First-principles data

gas-phase reaction P(NEt2)3 → P(NHEt)(NEt2)2 + C2H4 by ωB97M-V//PBE0-D3(BJ) (remark: not checked against measurements) -> ΔH^‡(298 K), single step 285.0 kJ mol⁻¹, ΔG^‡ for one step at 298 K, 1 bar 286 kJ mol⁻¹, ΔG^‡ for one step at 500 K, 1 bar 286 kJ mol⁻¹, ΔG^‡ for one step at 700 K, 1 bar 286 kJ mol⁻¹
the gas-phase oxygen transfer MoOCl3 + CO → MoCl3 + CO2 by r2SCAN-D4//ωB97X-D3(BJ) (remark: the same calculation in ωB97M-V missed its lab check on activation energies) -> ΔH‡(298 K) from separated reactants on the quartet surface 223.3 kJ mol⁻¹